DFT results

- wurtzite-stannite CZTS: r²SCAN shear modulus G 32 GPa, Young's modulus 84 GPa
- barium aluminum phosphide (Ba3AlP3) (space group Cmce): r²SCAN+rVV10 κ_lat along the a axis at 300 K from the phonon Boltzmann equation in r2SCAN 1.37 W/m·K, BTE-calculated b-direction phonon thermal conductivity κ_ph at 300 K in r2SCAN 1.56 W/m·K, lattice thermal conductivity along [001] at 300 K obtained by solving the BTE with r2SCAN force constants 1.65 W/m·K, Λ_50 at 300 K (phonon BTE, r2SCAN) 40.0 nm, lattice contribution to the thermal conductivity at 300 K (directional average, single isotope per element, r2SCAN + BTE) 1.53 W/m·K, four-phonon contribution to the total scattering rate of heat-carrying phonons at 300 K (BTE, r2SCAN) 6.3 %
- YIn3N4 (space group Cm): r²SCAN largest eigenvalue of κ_lat (r2SCAN, phonon BTE, T = 300 K) 52.50 W/m·K
- scandium aluminum oxide (Sc3Al5O12) (space group Ia-3d): r²SCAN largest eigenvalue of κ_lat (r2SCAN, phonon BTE, T = 300 K) 5.16 W/m·K